Simulation summary

Cs3Tl2Cl9 (cesium nonachlorodithallate(III)) [R-3c], (11-20) slab, outermost layer 2 Cl, subsurface 2 Cs, from the bulk band edges by HSE06 → ionization potential 7.25 eV
Ga(SO4)F [C2/c], (11-1) surface, ending in O over S, O and 2 O, from the bulk band edges by r²SCAN → electron affinity 5.60 eV
4H-silicon carbide, vacancy–aluminum complex (V_Si–Al_Si) by r²SCAN (remark: Al_Si–v_Si(-1) can rearrange into a lower defect; Al_Si–v_Si can rearrange into a lower defect) → transition level above valence band (-1/-2) 1.30 eV
L12 scandium trialuminide(110) slab [Pm-3m], outermost layer a half layer of Al, subsurface ScAl by r²SCAN → tensile surface stress averaged over directions 0.8 N/m